Calculated properties

At the r2SCAN on HSE06 geometries level, the $\mathrm{Ga_{Al}}$-$\mathrm{Zr_{Al}}$ complex in AlN (charge 0, spin 1/2, about Cs symmetry, nucleus: N with 3 Al at 1.85 to 1.87 Å and 1 Zr at 2.14 Å, 2.14 Å from the atom with the most spin) shows an atomic spin population (Voronoi partitioning) of 0.052 electrons.
At the PBEsol on HSE06 geometries level, the $\mathrm{Y_{Zr}}$-$\mathrm{V_{O}}$ complex in ordered Hf$_{0.5}$Zr$_{0.5}$O$_{2}$ in Pc, No. 7 (polar orthorhombic phase, Hf and Zr in alternate (001) planes, charge +2, spin 1/2, on the O site with 1 Hf and 2 Zr at a mean 2.11 Å, about C1 symmetry, nucleus: Hf with 7 O at 2.05 to 2.22 Å, 2.14 Å from the atom with the most spin) shows an atomic spin population (Voronoi partitioning) of -0.012 electrons.
At the HSE06 level, the $\mathrm{N_{O}}$-$\mathrm{Sr_{Hf}}$ complex in monoclinic HfO$_{2}$ (charge +2, spin 1/2, on the O site with 3 Hf at a mean 2.08 Å, about C1 symmetry, nucleus: Hf with 7 O at 2.02 to 2.24 Å and 1 N at 2.56 Å, 2.56 Å from the atom with the most spin) shows an atomic spin population (Voronoi partitioning) of 0.001 electrons.
At the r2SCAN on HSE06 geometries level, a vanadium atom occupying a Si lattice site adjacent to a vacancy on the C sublattice in 4H-SiC (4H polytype, charge +2, spin 1/2, on the hexagonal site of C and the quasi-cubic site of Si, about Cs symmetry, nucleus: C with 3 Si at 1.89 to 1.90 Å and 1 V at 2.06 Å, 2.06 Å from the atom with the most spin) shows an atomic spin population (Voronoi partitioning) of -0.006 electrons.
According to r2SCAN on HSE06 geometries, B on Si's site next to P on Si's site in Si2N2O in Cmc21 (charge -1, spin 1/2, about C1 symmetry, nucleus: P with 1 O at 1.65 Å and 3 N at 1.68 to 1.74 Å, part of the defect and with the most spin) (remark: this charge is never the stable one) has an atomic spin population (Voronoi partitioning) of 0.412 electrons.
At the DD-PBE0 on HSE06 geometries level, the $\mathrm{Hf_{Al}}$-$\mathrm{Si_{Al}}$ complex in α-Al$_{2}$O$_{3}$ in R$\bar{3}$c, No. 167 (charge +1, spin 1/2, about C3 symmetry, nucleus: Al with 6 O at 1.81 to 2.01 Å, 3.8 Å from the atom with the most spin, mean of 3 alike) (remark: this charge is never the stable one) shows an atomic spin population (Voronoi partitioning) of 0.003 electrons.
At the r2SCAN on HSE06 geometries level, Si on As's site next to Si on As's site in zinc-blende GaAs in F-43m (charge -1, spin 1/2, about C2v symmetry, nucleus: Si with 4 Ga at 2.38 to 2.44 Å, part of the defect and with the most spin, mean of 2 alike) (remark: probably depends on the cell's size) shows an atomic spin population (Voronoi partitioning) of 0.123 electrons.
According to HSE06, a $\mathrm{Co_{i}}$ center in Si (charge 0, spin 1/2, about D3d symmetry, nucleus: Si with 4 Si at 2.33 to 2.36 Å, 4.49 Å from the atom with the most spin, mean of 6 alike) (remark: not HSE06's ground state) has an atomic spin population (Voronoi partitioning) of -0.002 electrons, a p-orbital spin population in the atom's PAW sphere of 0.001 electrons and an integrated d spin density inside the atomic PAW sphere of -0.001 electrons.
According to PBEsol on HSE06 geometries, a $\mathrm{Cr_{Zr}}$ center in monoclinic ZrO$_{2}$ in P2$_{1}$/c, No. 14 (charge -2, spin 2, about C1 symmetry, nucleus: Zr with 7 O at 2.05 to 2.32 Å, 3.52 Å from the atom with the most spin) has an atomic spin population (Voronoi partitioning) of 0.014 electrons.
At the HSE06 level, the $\mathrm{V_{P}}$-$\mathrm{H_{i}}$ complex in GaP (charge +1, spin 1/2, about Cs symmetry, nucleus: P with 4 Ga at 2.34 to 2.36 Å, 2.34 Å from the atom with the most spin) (remark: this charge is never the stable one) shows an atomic spin population (Voronoi partitioning) of 0.067 electrons, a s-orbital spin population in the atom's PAW sphere of 0.005 electrons, a p-orbital spin population in the atom's PAW sphere of 0.028 electrons and an integrated d spin density inside the atomic PAW sphere of 0.003 electrons.
At the HSE06 level, a $\mathrm{Ni_{La}}$ center in hexagonal La$_{2}$O$_{3}$ (charge -2, spin 1/2, about C1 symmetry, nucleus: La with 7 O at 2.37 to 2.74 Å and 1 Ni at 3.00 Å, 3.0 Å from the atom with the most spin) shows an atomic spin population (Voronoi partitioning) of -0.007 electrons, a p-orbital spin population in the atom's PAW sphere of -0.001 electrons, an integrated d spin density inside the atomic PAW sphere of -0.003 electrons and a N$_{f}$↑ − N$_{f}$↓ in the atom's PAW sphere of -0.001 electrons.